CuNiCo₂ [R3m], +2.4% equibiaxial strain in (101̄0), other strain components zero by AM05 -> density of states N(E) averaged over approximately EF ± 0.2 eV 0.929 states/eV per atom, Fermi-surface average of vF 3.129 10⁵ m/s, electron spin polarization in an energy window around EF -61.10 %, largest atomic spin magnetic moment 1.610 Bohr magnetons
SnMg3Hf4O12 [Im-3] by DFT-PBEsol -> calculated bandgap energy 4.0 eV
PbCu₂GeS₄ [I4̄], +2.4% equibiaxial strain in (001), other strain components zero by DFT-PBEsol -> lowest zone-centre optic mode frequency (negative when imaginary) 45.03 cm⁻¹
Pd₄C [Pm3̄m] by DFT-r2SCAN -> average volume per atom 14 Å³ per atom
4H diamond (carbon), +1.6% strain along [0001], no Poisson relaxation by Tersoff (force field) -> energy relative to the unstrained structure 5.715 meV/atom, uniaxial stress (+ tensile, − compressive) 19.86 GPa
CuMg₃S₄ [P6̄m2] by DFT-PBEsol -> electron spin polarization in an energy window around EF -30.99 %
MgTiGeO5 [Amm2], +2.4% biaxial strain in the (010) plane by HSEsol -> calculated bandgap energy 4.3 eV
AgSbBr₄ [P2/m], P = 1 GPa by DFT (LDA) -> average volume per atom 28 Å³ per atom